{"formula": "(1 0 0) Y₂RhSi₂ surface", "sg": "P4/mbm, No. 127", "case": "d_slab = 6.5 Å", "xc": "PBEsol", "work function [eV]": 3.5}
{"formula": "rock-salt SrO", "case": "As at the O position (AsO), 1 of 16 replaced", "xc": "DSH", "remark": "doubtful", "net spin moment of the cell [μB]": 1}
{"formula": "ZrZn₃", "sg": "P6₃/mmc, No. 194", "xc": "M06-SX", "density of states within about 0.4 eV of the Fermi level [states/eV per atom]": 0.276}
{"formula": "(1 1 0) In₂SnS surface", "sg": "I4̄2d, No. 122", "case": "d_slab = 4.4 Å", "xc": "r2SCAN+D3(BJ)-ATM", "surface energy [J/m²]": 0.4}
{"formula": "CaPd₄Al₆", "sg": "P6̄m2, No. 187", "case": "neutral Pd vacancy defect (VPd) (9-fold site), 33-atom simulation cell, with respect to the elemental phases", "xc": "TM", "remark": "doubtful: it includes the strain energy of another functional's geometry", "formation energy [eV]": 2.4}
{"formula": "Mg3La3Pd2In", "sg": "P-62m", "case": "(10-10) surface, 19.6 Å film", "xc": "r2SCAN", "mean distance to the nearest neighbour [Å]": 2.924, "distance between the film's outermost nuclei [Å]": 18.68, "shortest distance between two atoms [Å]": 2.672}
{"formula": "(112̄0) CsSrBiBr₆ surface", "sg": "P312, No. 149", "case": "d_slab = 11.5 Å", "xc": "HSE06", "remark": "doubtful: it includes the strain energy of another functional's geometry", "surface energy [J/m²]": 0.2}
{"formula": "BaMgAu₂Zn₂", "sg": "P3̄m1, No. 164", "xc": "PET-OMAD-S (machine-learned potential)", "formation energy [eV per atom]": -0.5}